Calculated properties

Formula; Case; Method; Incipient H–Br bond distance [Å]; Mayer bond index for the forming H-Br bond
TS of the protolysis BBr2Cl(g) + HCl(g) → BBrCl2(g) + HBr(g); singlet pathway; ωB97X-D3(BJ); 1.69; 0.48
TS of the protolysis MoO2(OH)Br(g) + H2O(g) → MoO2(OH)2(g) + HBr(g); singlet pathway; ωB97X-D3(BJ); 1.62; 0.62